Q: What does PBEsol give for GaB2N2P (space group No. 156) (remark: without LO-TO splitting)?
A: The highest-frequency Γ mode without LO–TO splitting is 1092 cm⁻¹.